Simulation summary

Q: What does HSE06 on r2SCAN geometries give for a Ga atom (bonded to 4 O; 3.28 Å from the defect) at interstitial H (charge -1; as a hydroxyl; nearest metals Ga at 2.4 Å, In at 2.6 Å, In at 2.6 Å, Zn at 3.0 Å and Ga at 3.2 Å) in InGaZnO4 quenched into the amorphous state at 270 K ps⁻¹ (remark: such values missed their lab check; a learned potential made the glass; it may ionize in a larger cell; metals trap two of the electrons, and in HSE06 such forms are almost never as stable as charge +1; includes a lasting rearrangement of the glass)?
A: The C_Q(⁷¹Ga) is 29.6 MHz.

Q: What does LAK on r2SCAN geometries give for a Ga atom (bonded to 5 O; 3.98 Å from the defect) at interstitial H (charge -1; as a hydroxyl; nearest metals Ga at 2.4 Å, Ga at 2.7 Å, Ga at 3.6 Å, Ga at 3.7 Å and Ga at 3.7 Å) in Ga2O3 with an amorphous structure (remark: such values missed their lab check; a learned potential made the glass; metals trap two of the electrons, and in HSE06 such forms are almost never as stable as charge +1)?
A: The C_Q(⁷¹Ga) is 16.6 MHz.